Computed values

Li<sub>2</sub>MgIn (space group #225) was studied in r2SCAN, where its resistivity rise at 300 K equals 0.38 % per K, its resistivity at 77 K equals 1.4 μΩ cm, its resistivity of 8nm wire along best of three axes at 300 K equals 20 μΩ cm, its current weighted mean free path at 300 K equals 14 nm, its Drude lifetime at 300 K equals 12 fs and its electronic thermal conductivity by Wiedemann Franz at 300 K equals 82 W/(m K).
V<sub>2</sub>GeC MAX phase was studied in r2SCAN, where its resistivity rise at 300 K equals 0.45 % per K, its resistivity at 77 K equals 2.4 μΩ cm, its resistivity of 8nm wire along best of three axes at 300 K equals 43 μΩ cm, its current weighted mean free path at 300 K equals 4.6 nm, its Drude lifetime at 300 K equals 9.6 fs and its electronic thermal conductivity by Wiedemann Franz at 300 K equals 25 W/(m K).
Within r2SCAN, YCu8In3 (space group R3m) is found to have a resistivity rise at 300 K of 0.35 % per K, a resistivity at 77 K of 2.8 μΩ cm, a resistivity of 8nm wire along best of three axes at 300 K of 31 μΩ cm, a current weighted mean free path at 300 K of 18 nm, a Drude lifetime at 300 K of 24 fs and an electronic thermal conductivity by Wiedemann Franz at 300 K of 49 W/(m K).
La<sub>3</sub>Mg<sub>2</sub>Ag<sub>3</sub>In (space group #38) was studied in r2SCAN, where its resistivity rise at 300 K equals 0.34 % per K, its resistivity at 77 K equals 19 μΩ cm, its resistivity of 8nm wire along best of three axes at 300 K equals 60 μΩ cm, its current weighted mean free path at 300 K equals 2.3 nm, its Drude lifetime at 300 K equals 6.2 fs and its electronic thermal conductivity by Wiedemann Franz at 300 K equals 8.4 W/(m K).
Within r2SCAN, Sc<sub>2</sub>ZrN<sub>3</sub> (space group #71) is found to have a resistivity rise at 300 K of 0.51 % per K, a resistivity at 77 K of 0.42 μΩ cm, a resistivity of 8nm wire along best of three axes at 300 K of 22 μΩ cm, a current weighted mean free path at 300 K of 13 nm, a Drude lifetime at 300 K of 14 fs and an electronic thermal conductivity by Wiedemann Franz at 300 K of 66 W/(m K).
L12 TaRh<sub>3</sub> was studied in PBEsol+SOC, where its resistivity rise at 300 K equals 0.37 % per K, its resistivity at 77 K equals 1.0 μΩ cm, its resistivity of 8nm wire along best of three axes at 300 K equals 21 μΩ cm, its current weighted mean free path at 300 K equals 13 nm, its Drude lifetime at 300 K equals 19 fs and its electronic thermal conductivity by Wiedemann Franz at 300 K equals 87 W/(m K).
LaPdIn<sub>4</sub> (space group #63) was studied in r2SCAN, where its resistivity rise at 300 K equals 0.34 % per K, its resistivity at 77 K equals 5.4 μΩ cm, its resistivity of 8nm wire along best of three axes at 300 K equals 40 μΩ cm, its current weighted mean free path at 300 K equals 9.0 nm, its Drude lifetime at 300 K equals 11 fs and its electronic thermal conductivity by Wiedemann Franz at 300 K equals 29 W/(m K).
Within r2SCAN, Y<sub>4</sub>Co<sub>3</sub>Ga<sub>16</sub> (space group #123) is found to have a resistivity rise at 300 K of 0.36 % per K, a resistivity at 77 K of 4.0 μΩ cm, a resistivity of 8nm wire along best of three axes at 300 K of 55 μΩ cm, a current weighted mean free path at 300 K of 16 nm, a Drude lifetime at 300 K of 25 fs and an electronic thermal conductivity by Wiedemann Franz at 300 K of 28 W/(m K).
Within r2SCAN, TiGeSi (space group #63) is found to have a resistivity rise at 300 K of 0.41 % per K, a resistivity at 77 K of 1.7 μΩ cm, a resistivity of 8nm wire along best of three axes at 300 K of 35 μΩ cm, a current weighted mean free path at 300 K of 13 nm, a Drude lifetime at 300 K of 26 fs and an electronic thermal conductivity by Wiedemann Franz at 300 K of 36 W/(m K).
Within r2SCAN, α-MgPd3 (space group I4/mmm) is found to have a resistivity rise at 300 K of 0.35 % per K, a resistivity at 77 K of 3.2 μΩ cm, a resistivity of 8nm wire along best of three axes at 300 K of 34 μΩ cm, a current weighted mean free path at 300 K of 13 nm, a Drude lifetime at 300 K of 15 fs and an electronic thermal conductivity by Wiedemann Franz at 300 K of 42 W/(m K).
Ti<sub>3</sub>SiC<sub>2</sub> (space group #194) was studied in r2SCAN, where its resistivity rise at 300 K equals 0.44 % per K, its resistivity at 77 K equals 1.7 μΩ cm, its resistivity of 8nm wire along best of three axes at 300 K equals 33 μΩ cm, its current weighted mean free path at 300 K equals 9.1 nm, its Drude lifetime at 300 K equals 14 fs and its electronic thermal conductivity by Wiedemann Franz at 300 K equals 39 W/(m K).
CaMgAg (space group #62) was studied in r2SCAN, where its resistivity rise at 300 K equals 0.36 % per K, its resistivity at 77 K equals 2.1 μΩ cm, its resistivity of 8nm wire along best of three axes at 300 K equals 20 μΩ cm, its current weighted mean free path at 300 K equals 13 nm, its Drude lifetime at 300 K equals 18 fs and its electronic thermal conductivity by Wiedemann Franz at 300 K equals 60 W/(m K).
Heusler Cu2HfAl (space group Fm-3m) was studied in PBEsol+SOC, where its resistivity rise at 300 K equals 0.35 % per K, its resistivity at 77 K equals 2.6 μΩ cm, its resistivity of 8nm wire along best of three axes at 300 K equals 23 μΩ cm, its current weighted mean free path at 300 K equals 8.7 nm, its Drude lifetime at 300 K equals 11 fs and its electronic thermal conductivity by Wiedemann Franz at 300 K equals 54 W/(m K).
Pd<sub>3</sub>Bi<sub>2</sub>S<sub>2</sub> (space group #199) was studied in r2SCAN, where its resistivity rise at 300 K equals 0.34 % per K, its resistivity at 77 K equals 8.8 μΩ cm, its resistivity of 8nm wire along best of three axes at 300 K equals 73 μΩ cm, its current weighted mean free path at 300 K equals 8.2 nm, its Drude lifetime at 300 K equals 11 fs and its electronic thermal conductivity by Wiedemann Franz at 300 K equals 18 W/(m K).
Within r2SCAN, Sm<sub>3</sub>Ga (space group #221) is found to have a resistivity rise at 300 K of 0.34 % per K, a resistivity at 77 K of 24 μΩ cm, a resistivity of 8nm wire along best of three axes at 300 K of 110 μΩ cm, a current weighted mean free path at 300 K of 1.4 nm, a Drude lifetime at 300 K of 2.9 fs and an electronic thermal conductivity by Wiedemann Franz at 300 K of 7.1 W/(m K).
YNi<sub>2</sub>B<sub>2</sub>C (space group #139) was studied in r2SCAN, where its resistivity rise at 300 K equals 0.42 % per K, its resistivity at 77 K equals 3.9 μΩ cm, its resistivity of 8nm wire along best of three axes at 300 K equals 40 μΩ cm, its current weighted mean free path at 300 K equals 3.6 nm, its Drude lifetime at 300 K equals 6.4 fs and its electronic thermal conductivity by Wiedemann Franz at 300 K equals 22 W/(m K).
Within r2SCAN, Nb2InC MAX phase (space group P63/mmc) is found to have a resistivity rise at 300 K of 0.40 % per K, a resistivity at 77 K of 2.8 μΩ cm, a resistivity of 8nm wire along best of three axes at 300 K of 33 μΩ cm, a current weighted mean free path at 300 K of 6.5 nm, a Drude lifetime at 300 K of 11 fs and an electronic thermal conductivity by Wiedemann Franz at 300 K of 31 W/(m K).
ordered TiGe<sub>0.25</sub>Si<sub>1.75</sub> (space group #24) was studied in r2SCAN, where its resistivity rise at 300 K equals 0.42 % per K, its resistivity at 77 K equals 1.0 μΩ cm, its resistivity of 8nm wire along best of three axes at 300 K equals 26 μΩ cm, its current weighted mean free path at 300 K equals 11 nm, its Drude lifetime at 300 K equals 15 fs and its electronic thermal conductivity by Wiedemann Franz at 300 K equals 52 W/(m K).
BaZnSn (space group P63/mmc) was studied in PBEsol+SOC, where its resistivity rise at 300 K equals 0.34 % per K, its resistivity at 77 K equals 15 μΩ cm, its resistivity of 8nm wire along best of three axes at 300 K equals 110 μΩ cm, its current weighted mean free path at 300 K equals 10 nm, its Drude lifetime at 300 K equals 22 fs and its electronic thermal conductivity by Wiedemann Franz at 300 K equals 10 W/(m K).
L12 NbZn<sub>3</sub> was studied in r2SCAN, where its resistivity rise at 300 K equals 0.37 % per K, its resistivity at 77 K equals 1.6 μΩ cm, its resistivity of 8nm wire along best of three axes at 300 K equals 32 μΩ cm, its current weighted mean free path at 300 K equals 14 nm, its Drude lifetime at 300 K equals 20 fs and its electronic thermal conductivity by Wiedemann Franz at 300 K equals 62 W/(m K).
Within PBEsol, luberoite (Pt<sub>5</sub>Se<sub>4</sub>) is found to have a resistivity rise at 300 K of 0.36 % per K, a resistivity at 77 K of 3.9 μΩ cm, a resistivity of 8nm wire along best of three axes at 300 K of 49 μΩ cm, a current weighted mean free path at 300 K of 13 nm, a Drude lifetime at 300 K of 19 fs and an electronic thermal conductivity by Wiedemann Franz at 300 K of 33 W/(m K).
Nb<sub>4</sub>NiSi (space group #124) was studied in r2SCAN, where its resistivity rise at 300 K equals 0.37 % per K, its resistivity at 77 K equals 13 μΩ cm, its resistivity of 8nm wire along best of three axes at 300 K equals 67 μΩ cm, its current weighted mean free path at 300 K equals 2.0 nm, its Drude lifetime at 300 K equals 6.9 fs and its electronic thermal conductivity by Wiedemann Franz at 300 K equals 7.9 W/(m K).
Within r2SCAN, BaPtGe (space group #198) is found to have a resistivity rise at 300 K of 0.35 % per K, a resistivity at 77 K of 6.8 μΩ cm, a resistivity of 8nm wire along best of three axes at 300 K of 81 μΩ cm, a current weighted mean free path at 300 K of 13 nm, a Drude lifetime at 300 K of 23 fs and an electronic thermal conductivity by Wiedemann Franz at 300 K of 20 W/(m K).
Cu3Ag (space group P4/nmm) was studied in r2SCAN, where its resistivity rise at 300 K equals 0.36 % per K, its resistivity at 77 K equals 0.44 μΩ cm, its resistivity of 8nm wire along best of three axes at 300 K equals 9.8 μΩ cm, its current weighted mean free path at 300 K equals 32 nm, its Drude lifetime at 300 K equals 27 fs and its electronic thermal conductivity by Wiedemann Franz at 300 K equals 290 W/(m K).